First-principles data

fluorinated (0001)-oriented alpha-phase Al₂O₃, fluorine areal density 15.3×10¹⁴ cm⁻², ligand transfer F* + TiCl4 → Cl* + TiFCl3, which hands Cl to a top Al atom (originally bonded to 3 O and 3 F; already with 2 Cl in place of as many F), surface unit cell of 1.37 nm² | RPBE//r²SCAN+rVV10 (remark: r2SCAN+rVV10 missed its lab check on barriers; a higher saddle may lie on the way; a lower path may exist; a surface atom is also pulled from its site; the product has a lower form; the saddle may be that of another motion) | overall energy barrier, desorption included (largest energy rise from any state to any later state) 1.53 eV
hydroxylated monoclinic-phase HfO₂ (1̄11), OH site density 2.3 per nm² terminal plus 2.3 per nm² bridging, reaction (O)2Hf(NEtMe)2* + H2O → (O)2Hf(NEtMe)(OH)* + HNEtMe (co-reactant's ligand exchange; following O-H* + Hf(NEtMe)4 → O-Hf(NEtMe)3* + HNEtMe and then O-H* + O-Hf(NEtMe)3* → (O)2Hf(NEtMe)2* + HNEtMe; the grafted Hf is bonded to three O of the surface), surface cell area 1.31 nm² | ωB97M-V//r²SCAN+rVV10 (remark: r2SCAN+rVV10 missed its lab check on barriers; the path ends above the lowest product, and the step's own rise may be far lower) | overall activation energy, largest rise from any state to a later one, with desorption included 1.54 eV